Simulation summary

[transition-state theory on optB88-vdW//r2SCAN+rVV10] clean Cu(111), dicarbonyl(cyclopentadienyl)cobalt adsorbed on a full inhibitor layer of acetylacetone (enol) (bound by Hacac → C5H7O2* + ½ H2; 2.7 per nm²), 1.48 nm² cell (remark: not checked against measurements; the inhibitors move aside, over an unknown barrier; with estimated vibrations): molecular desorption activation energy from the local Arrhenius slope at 250 °C = 0.49 eV, log10 of the molecular desorption rate constant in s⁻¹ at 150 °C = 11.8, log10 of the molecular desorption rate constant in s⁻¹ at 250 °C = 13.0
[transition-state theory on ωB97M-V//r2SCAN+rVV10] amorphous Al₂O₃ with 7.2×10¹⁴ OH/cm², reaction GaCl3 → GaCl2* + Cl* at a full inhibitor layer of aniline (bound by aniline + OH* → C6H6N* + H2O; 4.5 per nm²), less one molecule per cell,, 1.11 nm² cell, gas at 10 Pa (remark: not checked against measurements; from a constrained structure, not a true saddle; one patch of a glass that a learned potential made; the product can fall back, so it assumes a further step that takes 1 s; the slab has a lower form; the top may be a constrained point on the way into the layer; with estimated vibrations): log10(r_net / s⁻¹) per site at 150 °C, competing reactions neglected = 4.1, log10(r_net / s⁻¹) per site at 250 °C, competing reactions neglected = 2.1, log10(r_net / s⁻¹) per site at 350 °C, competing reactions neglected = -0.4
[transition-state theory on r2SCAN+rVV10] clean W(110), reaction MoCl5 → MoCl4* + Cl* at a full inhibitor layer of CF3C2H4SH (bound by CF3C2H4SH → C3H4SF3* + ½ H2; 6.1 per nm²), 1.48 nm² cell, gas at 10 Pa (remark: not checked against measurements; an inhibitor lifts off the surface, over an unknown barrier; from a constrained structure, not a true saddle; includes a rearrangement of the surface; the final products' energy is unknown; the inhibitors move aside, over an unknown barrier; the top may be a constrained point on the way into the layer; with estimated vibrations): log10(r_net / s⁻¹) per site at 250 °C, competing reactions neglected = -33.6, log10(r_net / s⁻¹) per site at 400 °C, competing reactions neglected = -26.4, log10(r_net / s⁻¹) per site at 550 °C, competing reactions neglected = -21.8
[r2SCAN+rVV10] amorphous SiO2 with 4.1 OH per nm², carrying the product of O-H* + Mo(MeCp)(CO)2(NO) → O-Mo(CO)2(NO)* + MeCpH, H2 adsorbed, 1.45 nm² cell (remark: one patch of a glass that a learned potential made; the slab has a lower form): shortest hydrogen–molybdenum distance, from the molecule to the surface = 2.08 Å, maximum H-H bond elongation in the molecule upon adsorption = 4 %, adsorbate net charge from Bader analysis = 0.01 e
[transition-state theory on r2SCAN+rVV10] bare TiN(100), reaction MoO2Cl2 → MoO2Cl* + Cl* at a full inhibitor layer of isopropanol (bound by iPrOH → C3H7O* + ½ H2; 5.0 per nm²), 1.78 nm² cell, gas at 10 Pa (remark: not checked against measurements; from a constrained structure, not a true saddle; its electronic state is in doubt; the adsorbed precursor is ionized, so this holds only at about one per cell; the product can fall back, so it assumes a further step that takes 1 s; the top may be a constrained point on the way into the layer; with estimated vibrations): log10(r_net / s⁻¹) per site at 250 °C, competing reactions neglected = -5.1, log10(r_net / s⁻¹) per site at 400 °C, competing reactions neglected = -7.2, log10(r_net / s⁻¹) per site at 550 °C, competing reactions neglected = -8.4
[optB88-vdW//r2SCAN+rVV10] β-Si3N4(0001) with 6.0 OH and 6.0 NH per nm², carrying the product of O-H* + RuCp2 → O-Ru(C5H5)* + CpH, reaction Ru(C5H5)* + H2 → RuH(C5H5)* + H* (with that H on an atom that held the fragment), 1.50 nm² cell (remark: not checked against measurements; a higher saddle may lie on the way; an unconfirmed saddle; the slab has a lower form): E_a from the adsorbed state = 1.06 eV, ΔE‡ relative to the separated reactants = 0.61 eV
[transition-state theory on optB88-vdW//r2SCAN+rVV10] ruthenium (0001) surface with an ordered (2×2) oxygen adlayer in hcp hollows at 1/4 monolayer coverage, reaction Ru(EtCp)2 → C14H17Ru* + H* (by C-H scission, on the surface's metal atoms; Ru(EtCp)2 = bis(ethylcyclopentadienyl)ruthenium) at a full inhibitor layer of aniline (bound by aniline → C6H6N* + ½ H2; 4.0 per nm²), less one molecule per cell,, 1.76 nm² cell, gas at 10 Pa (remark: not checked against measurements; with estimated vibrations): Arrhenius activation energy for reaction from the adsorbed state (250 °C) = 1.07 eV, base-10 logarithm of the unimolecular rate constant from the adsorbed state in s⁻¹ at 250 °C = 3.7, log10 of the reverse rate constant in s⁻¹ at 250 °C = 12.3, log10 of the reactive sticking coefficient at 250 °C = -5.3
[rev-vdW-DF2//r2SCAN+rVV10] amorphous HfO2 with 6.7 OH per nm², reaction O-H* + HfCpCl3 → O-HfCl3* + CpH (HfCpCl3 = trichloro(cyclopentadienyl)hafnium) at a full inhibitor layer of aniline (bound by aniline + OH* → C6H6N* + H2O; 4.2 per nm²), 1.19 nm² cell (remark: not checked against measurements; a surface atom is drawn up, over an unknown barrier; from a constrained structure, not a true saddle; one patch of a glass that a learned potential made; the inhibitors move aside, over an unknown barrier): ΔE‡ relative to the separated reactants = 3.13 eV, E_a from the adsorbed state = 3.67 eV, ΔE‡ shift of the TS level by the inhibitor (inhibited − uninhibited, best site on each) = 4.04 eV
[transition-state theory on HSE06-D3(BJ)//r2SCAN+rVV10] W native oxide, modeled as a-WO₃ with 4.1 OH/nm², bis(ethylcyclopentadienyl)ruthenium adsorbed on a full inhibitor layer of 3-hexyne (bound by hexyne + H* → C6H11*; 2.7 per nm²), less one molecule per cell,, 1.46 nm² cell, gas at 10 Pa (remark: not checked against measurements; one patch of a glass that a learned potential made; with estimated vibrations): log₁₀ of the equilibrium fractional surface coverage of the undissociated molecule at 250 °C, reactions excluded = -5.3
[rev-vdW-DF2//r2SCAN+rVV10] clean Co(0001), reaction MoCl5 → MoCl5* (between the inhibitors) at a full inhibitor layer of ethanol (bound by EtOH → C2H5O* + ½ H2; 5.4 per nm²), 1.47 nm² cell (remark: not checked against measurements; the adsorbed precursor is ionized, so this holds only at about one per cell; the inhibitors move aside, over an unknown barrier; the top may be a constrained point on the way into the layer): E_a from the adsorbed state = 0.54 eV
[transition-state theory on r2SCAN+rVV10] hydroxylated m-ZrO₂(1̄11) with 4.5 bridging OH/nm², reaction O-H* + HfCp2Cl2 → O-Hf(C5H5)Cl2* + CpH (HfCp2Cl2 = dichlorobis(cyclopentadienyl)hafnium), 1.33 nm² cell, gas at 10 Pa (remark: this method missed its lab check on sticking probabilities; a higher saddle may lie on the way; a lower path may exist; includes a rearrangement of the surface; other bonds change too): log10(r_net / s⁻¹) per site at 150 °C, competing reactions neglected = 2.3, log10(r_net / s⁻¹) per site at 250 °C, competing reactions neglected = 3.9, log10(r_net / s⁻¹) per site at 350 °C, competing reactions neglected = 3.6, log10(r_net / s⁻¹) per site at 450 °C, competing reactions neglected = 3.2
[optB88-vdW//r2SCAN+rVV10] Si(100)(2×1) saturated with one OH/H pair per dimer (all OH on one side of the row), reaction O-H* + Hf(NMe2)4 → O-Hf(NMe2)3* + HNMe2 (Hf(NMe2)4 = tetrakis(dimethylamido)hafnium) at a full inhibitor layer of (dimethylamino)trimethylsilane (bound by SiMe3(NMe2) + H* → SiC3H9* + C2H7N; 3.4 per nm²), less one molecule per cell,, 1.18 nm² cell (remark: not checked against measurements): ΔE_r for forming the adsorbed products from the non-interacting reactants = -1.65 eV, energy of the separated products relative to the separated reactants = -1.65 eV
[transition-state theory on rev-vdW-DF2//r2SCAN+rVV10] clean Mo(110), reaction MoF6 → MoF5* + F* at a full inhibitor layer of 3-hexyne (bound by hexyne → C6H9* + ½ H2; 3.3 per nm²), 1.54 nm² cell, gas at 10 Pa (remark: not checked against measurements; from a constrained structure, not a true saddle; the rate leaves out the wait in a deeper state, so may be far too fast; the top may be a constrained point on the way into the layer; with estimated vibrations): log10 of the reverse rate constant in s⁻¹ at 400 °C = 2.6